First-principles data

TiCu$_{2}$Al (space group P4mm, No. 99) / PET-OMAD-S (machine-learned potential) / energy of formation -0.2 eV/atom
Hf3ZrN4 (space group Pm-3m) / PET-OMAD-S (machine-learned potential) / energy of formation -1.9 eV/atom